Compound & Space group & System & Theory & Remark & Result \\
\hline
monoclinic hafnia & - & substitutional arsenic on the oxygen site, Wyckoff position 4e, coordinated by 3 Hf and 1 O at an average distance of 2.19 Å & DD-RSH-CAM & - & distance from the As atom to its nearest neighbour, Hf (charge -3) 2.45 Å; displacement of the As atom from the lattice site (charge -3) 1.32 Å \\
the gas-phase dissociation MnCp(CO)(NCMe)⁺ → MnCp(CO)⁺ + MeCN & - & NCMe: acetonitrile & ωB97M-V//ωB97X-D3(BJ) & not checked against measurements; a ground state's spin is unsure & dissociation energy at 0 K 1.54 eV \\
the gas-phase protolysis Ru(C2H5)Cp(CO)2 + HBr → Ru(C2H5)Br(CO)2 + CpH & - & - & r2SCAN-D4//ωB97X-D3(BJ) & the same calculation in ωB97M-V missed its lab check on transition metals' reaction enthalpies & reaction enthalpy at 298 K 75.3 kJ/mol \\
CHCHCHCHCHCH* dissociation to CHCHCHCHCHC* + H* at the (111) surface of platinum & - & - & RPBE//rev-vdW-DF2 & not checked against measurements & reaction energy (each species adsorbed separately) -0.01 eV \\
Ru2Si & Pnma & free-standing 0.79 nm diameter [010] nanowire, 15 atoms per repeat, as Ru10Si5, 300 K, current along the wire & PBEsol on rescaled r2SCAN geometries & not checked against measurements; functionals differ widely on its moments & ballistic conductance 3.70 G₀; ballistic conductance per cross-sectional area 0.593 ×10¹⁵ S/m²; ratio to the bulk's ballistic conductance per area 0.790; ratio to the bulk's conductivity (at the same constant relaxation time) 0.499; share of the ballistic conductance in the majority spin channel 51 % \\
RuCp2 adsorbed on bare Ni(111) & - & coverage 1.20 per nm², intact & rev-vdW-DF2 & partly dissociated, with a bond stretched by over 18%; at best metastable, as a reacted form is lower in r2SCAN+rVV10 & shortest bond from adsorbate Ru to surface Ni 2.45 Å \\
amorphous Ga-Zn mixed oxide with a molar Ga-to-Zn ratio of 1:2 & - & O atom (bonded to 1 Ga and 3 Zn; to 1 Ga and 2 Zn without the defect; 2.61 Å from the defect) at an O vacancy holding one H (charge -1; as H on metal; the missing O was bonded to 4 Zn; nearest metals Zn at 1.7 Å, Zn at 2.0 Å, Zn at 2.3 Å, Zn at 2.7 Å and Zn at 3.3 Å) & LAK on r2SCAN geometries & such values missed their lab check; a learned potential made the glass; it may ionize in a larger cell; metals trap two of the electrons, and in HSE06 such forms are almost never as stable as charge +1; includes a lasting rearrangement of the glass; the sign means little, as η is near 1 & quadrupole coupling C_Q of ¹⁷O 2.47 MHz \\
fivefold site of GaF$_{3}$(01$\bar{1}$2) & - & ligand transfer F* + SiCl3(CH3) → Cl* + SiFCl2(CH3), which hands Cl to a top Ga atom (originally bonded to 5 F), 2.01 nm^2 surface supercell & rev-vdW-DF2//r2SCAN+rVV10 & not checked against measurements & energy of the most strongly bound state found (relative to the separated reactants) -1.37 eV \\
Al(CH3)3Br adsorbed on Al-terminated Al3Ta(110) precovered with 8.6 C per nm² & - & 1.4 nm² cell & rev-vdW-DF2 & the surface itself rearranges; the layer rearranges into a lower form than its reference; may include a further rebuilding of the surface & work function change on adsorption -0.13 eV; highest harmonic wavenumber of the adsorbate 3076 cm-1 \\
rutile stannic oxide & - & antimony–zinc complex (Sb$_\text{Sn}$–Zn$_\text{Sn}$), charge +1, spin 1, about C1 symmetry, nucleus: Zn with 5 O at 1.95 to 2.22 Å, part of the defect, 2.29 Å from the atom with the most spin & r2SCAN on HSE06 geometries & the isotropic part lacks core polarization & isotropic ⁶⁷Zn hyperfine coupling a -8.46 MHz; axial ⁶⁷Zn hyperfine coupling b (A∥ = a + 2b) 0.98 MHz \\
cation–anion codoped Pca2₁ ZrO$_{2}$ (La on 3.12% of cation sites, H on 1.56% of anion sites) & - & no applied stress, one quasirandom Zr$_{31}$LaO$_{63}$H supercell, single-domain homogeneous reversal, Pbcm-mediated, O crossing from one side of the cation planes to the other & r2SCAN+rVV10 & not checked against measurements & switching barrier 128.4 meV per formula unit; energy of the reversed state relative to the start, with the dopants left in place -0.1 meV per formula unit; spontaneous polarization (half the charge switched along c) 65.8 μC/cm² \\
Si(110), with one H on each top Si atom & - & surface Si atom (bonded to 2 H and 2 Si; 0.2 Å above the adsorbate-free surface's top heavy atom) beside reacted ClF3 (split into Cl (on Si) and 3 × F (on Si)), coverage 0.80 per nm² & r2SCAN+rVV10 & other products may be lower & shortest bond length Si-H 1.48 Å; longest bond length Si-H 1.49 Å; bond length Si-Si 2.34 Å \\
clean Mo(110) & - & I atom (bonded to 3 Mo of the surface) of reacted TiI4 (split into I3Ti (on Mo) and I (on Mo)), adsorbate coverage of 0.89 per nm² & r2SCAN on r2SCAN+rVV10 geometries & other products may be lower & Bader charge of I (ground state) -0.48 e; Bader charge of I (with the core hole, counting its charge) -0.10 e; adsorbate's gain of Bader electrons with the core hole (which overstates the charge transfer) 0.68 \\
β-Si3N4(0001) with 6.0 F and 6.0 NH per nm² & - & Hf atom (bonded to 4 O, and to F of the surface) of intact adsorbed Hf(OMe)4, coverage 0.67 per nm² & r2SCAN+rVV10 & at best metastable, as a reacted form is lower & shortest bond length Hf-O 1.90 Å; longest bond length Hf-O 1.97 Å; bond length Hf-F (to the surface) 2.38 Å; height above the adsorbate-free surface's top heavy atom 2.3 Å \\
c-indium(III) oxide & - & zirconium–oxygen complex (Zr$_\text{In}$–O$_\text{i}$), charge 0, spin 1/2, on the In site with 6 O at a mean 2.19 Å, about C1 symmetry, nucleus: O with 3 In at 2.11 to 2.23 Å and 1 Zr at 2.18 Å, 2.49 Å from the atom with the most spin & r2SCAN on HSE06 geometries & this charge is never the stable one; the sign means little, as η is near 1 & quadrupole coupling eQVzz/h of ¹⁷O -0.89 MHz \\
cubic yttria & - & substitutional aluminum on the yttrium site, 6-fold O-coordinated Y site, mean distance 2.28 Å, total magnetic moment 2 μB for q = +2 and 1 μB for q = +1 & HSE06 & such energies were too low in their lab check & vertical emission energy if radiative (electron capture at charge +2) 3.86 eV \\
wurtzite-type Al$_{0.67}$Sc$_{0.33}$N(0001) capacitor with Ti-terminated TiN(111) electrodes at zero bias & - & 8 cation planes thick, ordered alloy with zigzag chains of the rarer cation, rock-salt TiN strained to fit the film, abrupt single-domain model, polarized from bottom to top, with one N vacancy in the layer of cation plane 7 from the bottom, one per 55 Å², neutral cell & r2SCAN+rVV10 & not checked against measurements; the electrode is strained by up to 5.6% & vacancy formation energy (relative to N2 at 0 K, uncorrected) 4.42 eV; number of electrons that the defect gives the bottom electrode's own atoms (Bader) 0.11; number of electrons that the defect gives the top electrode's own atoms (Bader) -0.02 \\
RuSi (ruthenium monosilicide) & Pm$\bar{3}$m & substitutional gold on the ruthenium site, rich limits from the elemental reference phases or the onset of spontaneous vacancy formation, neglecting secondary compound phases & PBEsol on r2SCAN geometries & not checked against measurements; may not be converged with the cell's size & solution energy (Ru-rich, Au from bulk Au) 2.99 eV; solution energy (Si-rich, Au from bulk Au) 2.07 eV \\
ZnO (zinc(II) oxide) & - & copper–lithium complex (Cu$_\text{Zn}$–Li$_\text{Zn}$), charge -1, spin 1/2, about Cs symmetry, nucleus: O with 3 Zn at 1.96 to 1.97 Å and 1 Cu at 2.01 Å, 2.01 Å from the atom with the most spin, mean of 2 alike & r2SCAN on HSE06 geometries & in a test radical the isotropic part was over 25% off the all-electron value & isotropic ¹⁷O hyperfine coupling a -13.9 MHz; axial ¹⁷O hyperfine coupling b (A∥ = a + 2b) -7.93 MHz \\
interstitial hydrogen close to the interface between Si$_{3}$N$_{4}$ and GaN(1$\bar{1}$00) & - & 0.0 Å into the GaN from interface 2, bonded to 1 N at charge +1, bonded to 1 Si at charge -1, Fermi level at the VBM of GaN, against H2 molecules & r²SCAN & one site in one model; the defect moves or rebonds away from this site; the H stays a proton, with its electrons on the stack's own atoms; not checked against measurements & formation energy (charge 0) 1.43 eV \\
GaAlAs$_{2}$ (space group P-4m2) in which Te replaces 1.56% of the As atoms (3.4×10²⁰ cm⁻³) & - & ordered-alloy model without spin-orbit coupling, periodic arrangement of neutral dopant atoms, undoped bulk r2SCAN cell dimensions & TASK on r2SCAN geometries & not checked against measurements; the sampled k-points may miss some valleys & Fermi level above the conduction band edge 0.359 eV \\
Ge (germanium) & - & phosphorus–antimony complex (P$_\text{Ge}$–Sb$_\text{Ge}$), exp. lattice, q = 0, C3v & r²SCAN & - & mean distance from P to 3 Ge neighbours (for the defect's P, 64-site cell, one k-point) 2.344 Å; net spin moment 0 μB \\
HfSiO4 & I41/amd & Ti on Hf's site next to Y on Hf's site, charge 0, spin 1/2, about C1 symmetry, nucleus: Si with 4 O at 1.58 to 1.67 Å, 1.67 Å from the atom with the most spin & r2SCAN on HSE06 geometries & the isotropic part lacks core polarization & isotropic ²⁹Si hyperfine coupling a 19.5 MHz; axial ²⁹Si hyperfine coupling b (A∥ = a + 2b) -0.64 MHz \\
GaAs (gallium(III) arsenide) & F$\bar{4}$3m & Cu substituting for Ga at the Ga core of an intrinsic (vacancy-type) Frank partial, partial with b = 1/3⟨111⟩ bounding a (111) stacking fault, ξ ∥ ⟨110⟩, lowest-energy core of those found, 1 defect per 16.0 Å of line length & HSE06 on r2SCAN geometries & the same calculation in r2SCAN missed its lab check in Si & binding energy to the dislocation (positive if they attract, Fermi level 0.1 eV above the valence band) 1.85 eV; binding energy to the dislocation (positive if they attract, Fermi level 1.22 eV above the valence band) 0.69 eV \\
HfO$_{2}$:La,F (P21/c monoclinic) with 12.5% cation-site La and 6.25% anion-site F & - & σ = 0, single SQS configuration, Hf$_{28}$La$_{4}$O$_{60}$F$_{4}$ & HSE06 & not checked against measurements & calculated band gap (counting any defect levels) 6.0 eV \\
the reaction 1/2 [RhCl(CO)2]2(g) + 1/2 chd(g) → Rh(s) + 1/2 C6H6(g) + 2 CO(g) + HCl(g) & - & chd: 1,3-cyclohexadiene & rev-vdW-DF2 & this method missed its lab check, putting depositions too far uphill & reaction free energy with each gas at 1 bar (200 °C) -0.27 eV; reaction free energy with each gas at 1 bar (300 °C) -0.60 eV \\
monoclinic zirconium dioxide & - & substitutional technetium on the zirconium site, charge +1, spin 1, about C1 symmetry, nucleus: Tc with 7 O at 1.92 to 2.17 Å, part of the defect and with the most spin & DD-PBE0 on HSE06 geometries & transition-metal guests' couplings missed their lab check; the orbital term is left out, and may be large & isotropic ⁹⁹Tc hyperfine coupling a -332 MHz; axial ⁹⁹Tc hyperfine coupling b (A∥ = a + 2b) 38.1 MHz \\
low-cristobalite SiO$_{2}$(101) (single-silanol coverage: 4.9 nm⁻²) & - & band of the bend of OH bonded to Si (mixed with the Si-O stretch of OH bonded to Si; motion of the slab's own bonds; 2 modes per cell) at the reacting site before the step Ru(chd)(CO)3 → Ru(chd)(CO)2* + CO (chd = 1,3-cyclohexadiene), supercell cross-section 1.6 nm² & PBEsol & such values missed their lab check in r2SCAN+rVV10 & harmonic wavenumber (intensity-weighted mean) 990 cm-1 \\
4H-silicon carbide & - & titanium–nitrogen complex (Ti$_\text{Si}$–N$_\text{i}$), 4H polytype, charge -1, on the Si site with 4 C at 1.88 to 1.89 Å and the C site with 4 Si at 1.88 to 1.90 Å, atom: Ti with 1 N at 1.83 Å and 4 C at 2.03 to 2.10 Å, part of the defect & PBEsol ΔSCF on r2SCAN geometries & such values missed their lab check, which had only other elements & core-level Ti 2p binding-energy shift (relative to Ti on Si's site at charge 0) -1.31 eV \\
H_i near the interfaces of the HfO$_{2}$/SiO$_{2}$/Si(110) stack & - & 0.1 Å into the Si from interface 1, the upper (110) face of Si against SiO2, bonded to 1 O at charge +1, bonded to 1 Si at charge -1 & HSE06 & one site in one model; its rebonding leaves an atom further out short of a bond; its depth differs with its charge; this method missed its lab check & effective correlation energy U (charge 0) -0.23 eV \\
InP(110) at zero adsorbate coverage & - & etch step (*F)(*P)(*PF)2InF2 → the surface without it + InF3(g) (InF3 leaving; once the site has reacted with 3 F2), 1.47 nm^2 surface supercell & HSE06-D3(BJ)//r2SCAN+rVV10 & not checked against measurements; a lower path may exist; it's only for a move to another site; other bonds change too; the saddle may be that of another motion & overall barrier (largest rise from any state to a later one, desorption included) 2.60 eV \\
normal spinel magnesium aluminum oxide & - & substitutional tungsten on the aluminum site & DD-RSH-CAM & spin-orbit coupling matters here, and is left out; less sure for a partly filled d or f shell; the host's gap may be too wide & transition level above valence band (+3/+2) 3.05 eV; transition level below conduction band (+3/+2) 6.18 eV; transition level above valence band (+2/+1) 4.08 eV; transition level below conduction band (+2/+1) 5.15 eV; transition level above valence band (+1/0) 5.28 eV; transition level below conduction band (+1/0) 3.96 eV \\